Simulation summary

half-Heusler DyPtSb, Ge_Sb defect, in the growth that favours it most by r2SCAN with HSE06 band edges => defect formation energy with EF halfway between the VBM and CBM 0.12 eV
Ni1 Ru1 Y2 (space group P4/mmm, no. 123), (102)-oriented surface, top layer Ni1 Ru1 Y2, then Ni1 Ru1 Y2 by r²SCAN => mean tensile surface stress (τ11 + τ22)/2 1.9 N/m
monoclinic HfO2 (space group P2_1/c, no. 14), C_O–F_i complex by HSE (remark: C_O–F_i can rearrange into a lower defect; F_i can rearrange into a lower defect) => pairing energy (positive = bound) for Fermi level at the conduction band minimum -0.17 eV
Ba2 Mn1 O6 U1 (space group Fm-3m, no. 225), (210)-oriented surface, top layer O (out of MnUO4), then Ba2O (out of Ba2O2) and MnUO4, from the bulk band edges by HSE => IP 4.20 eV
wurtzite GaAs (space group P63mc), (10-10) surface, ending in GaAs over GaAs, from the bulk band edges by r²SCAN => electron affinity 4.07 eV [measured: GaAs (cubic, F-43m): electron affinity 4.07 eV]
Br5 Cs2 Tl1 (space group Pnma, no. 62), (101)-oriented surface, top layer CsTlBr, then Br by r2SCAN+rVV10 => change in distance of the outermost Cs atoms from the slab midplane on relaxation -0.15 Å, change in distance of the outermost Br atoms from the slab midplane on relaxation -0.04 Å, change in distance of the outermost Tl atoms from the slab midplane on relaxation -1.71 Å
YAu0.767Mg0.233 (space group Pm-3m, no. 221), random substitutional alloy by r²SCAN => mixing enthalpy -7.7 meV per atom, mixing enthalpy interaction parameter -0.086 eV per shared site, D_calc 8.55 g/cm³, excess volume relative to Vegard's law -1.0 %
zinc blende Ge0.5Si0.5, Cu_Ge defect by r2SCAN with HSE06 band edges (remark: further charges may be stable) => zero-phonon line (ZPL) for hole capture at q = -2 0.83 eV, dFC (hole capture, initial charge state -2) 0.08 eV, emission maximum assuming radiative hole capture by a center of charge -2 0.75 eV, emission FWHM at 300 K for hole capture in charge state -2 0.15 eV
cubic GaSb, Be_Ga–V_Ga complex by r²SCAN (remark: at or just beyond a band edge in HSE06) => transition level (4-/3-) above Ev 0.61 eV
Al4 Cr2 O9 (space group P-3c1, no. 165), (01-11)-oriented surface, top layer half a plane of O, then Al, half a plane of O and O by r2SCAN+U => filled surface-state level above Ev 0.92 eV, unoccupied surface-state depth (Ec − Ess) 1.57 eV, mean tensile surface stress (τ11 + τ22)/2 0.0 N/m
Ba1 Cl5 Ni1 (space group Immm, no. 71) by r2SCAN+U+rVV10 => nearest-neighbour Ni–Cl distance 2.22 Å, nearest-neighbour Ba–Cl distance 3.23 Å
La1 P5 (space group P2_1/m, no. 11), (001)-oriented surface, top layer La, then 2 P by r²SCAN => mean tensile surface stress (τ11 + τ22)/2 -1.1 N/m
Cs2 P1 Se5 (space group P-1, no. 2), (100)-oriented surface, top layer Se, then Cs by r2SCAN+rVV10 => change in distance of the outermost Se atoms from the slab midplane on relaxation -0.12 Å
Cu2 Ni1 Zn5 (space group I4/mmm, no. 139), (001)-oriented surface, top layer NiZn, then 2 Zn and, on the other side, top layer 2 Zn, then 2 Cu by r²SCAN => mean surface excess energy per unit area 1.47 J m-2, average tensile surface stress (τ11 + τ22)/2 1.8 N/m
wurtzite AlN, Ge_Al–Li_Al complex by HSE (remark: shallow levels aren't counted) => highest charge state in which the defect is stable 1 e, minimum stable defect charge q -1 e
inverse spinel Zn2SnO4 (space group P4_122, no. 91), V_Zn defect, site 4a at 0 0.22 0 by r2SCAN with HSE06 band edges => ZPL of the conduction-band-to-defect transition (initial charge state -1) 1.77 eV, reorganization energy for electron capture by the q = -1 defect 0.90 eV, average phonon energy for electron capture in charge state -1 49 meV, Huang–Rhys factor S (lower bound, electron capture, q = -1) 18.4, classical activation energy for non-radiative electron capture by a centre of charge -1 0.21 eV, photoluminescence peak energy for radiative recombination of a conduction-band electron with the defect in charge state -1 0.87 eV